DFT results

Ba2PdSr3 (Immm, orthorhombic) / DFT (PBEsol) / lowest Γ-point phonon frequency excluding acoustic modes (imaginary reported as negative): 29.90 cm⁻¹